With r2SCAN+rVV10, we obtain for IrPtSnSiSb [P21] a volume of 19.4 Å³/atom.
With r2SCAN meta-GGA, we obtain for Gd1 O4 Zr1 [P21/c, No. 14] a volume of 12.3 Å³/atom.
Calculations on HfMo3O6 [P21/c] with r2SCAN meta-GGA yield a volume of 12.1 Å³/atom.
With r2SCAN meta-GGA, we obtain for Ga3 O6 Y1 [Pna21, No. 33] a volume of 11.2 Å³/atom.
With r2SCAN+rVV10, we obtain for As1 Ga1 O5 Si1 [P1, No. 1] a volume of 13.0 Å³/atom.
Calculations on YCu5S4 [P-31m] with r2SCAN+rVV10 yield a volume of 16.6 Å³/atom.
With r2SCAN meta-GGA, we obtain for Mn4 Mo1 Ta3 [Im-3m, No. 229] a volume of 13.9 Å³/atom.
With r2SCAN meta-GGA, we obtain for Ba1 Ge2 O4 [P21/c, No. 14] a volume of 16.9 Å³/atom.
With r2SCAN+rVV10, we obtain for F2 Te3 Zr2 [P-1, No. 2] a volume of 24.9 Å³/atom.
With r2SCAN meta-GGA, we obtain for O5 Ta1 Y2 [C2/m, No. 12] a volume of 13.6 Å³/atom.
Calculations on Cu1 Mo1 N2 [P63/mmc, No. 194] with r2SCAN meta-GGA yield a volume of 9.7 Å³/atom.
With r2SCAN+U, we obtain for NiGeWO6 [P3c1] a volume of 11.4 Å³/atom.
With r2SCAN+rVV10, we obtain for Cd5TeSe4 [Imm2] a volume of 29.5 Å³/atom.
With r2SCAN meta-GGA, we obtain for Ge3 W7 [P4/nmm, No. 129] (non-spin-polarized) a volume of 15.5 Å³/atom.
Calculations on C2 Mn1 Y1 [Pnma, No. 62] with r2SCAN meta-GGA yield a volume of 12.0 Å³/atom.
Calculations on F7 Pb1 Sc1 [P-1, No. 2] with r2SCAN meta-GGA yield a volume of 13.8 Å³/atom.
With r2SCAN+rVV10, we obtain for Sc2 Te5 V1 [P-3m1, No. 164] a volume of 28.4 Å³/atom.
With r2SCAN+rVV10, we obtain for Nb1 Ru1 S4 [Pnma, No. 62] a volume of 17.2 Å³/atom.
Calculations on P4 Si3 [P-3m1, No. 164] with r2SCAN+rVV10 yield a volume of 18.9 Å³/atom.
With r2SCAN+rVV10, we obtain for Cu1 Ga1 Ge1 P3 [Pmna, No. 53] a volume of 19.1 Å³/atom.
Calculations on Ge2 In1 [P-3, No. 147] with r2SCAN meta-GGA yield a volume of 24.6 Å³/atom.
With r2SCAN meta-GGA, we obtain for Fe7Co3Al10 [P2/m] a volume of 12.2 Å³/atom.
Calculations on Ag1 As1 Cu2 O4 [P-42c, No. 112] with r2SCAN+rVV10 yield a volume of 12.4 Å³/atom.
Calculations on B3 Cr1 Ti1 [Cmcm, No. 63] (non-spin-polarized) with r2SCAN meta-GGA yield a volume of 8.4 Å³/atom.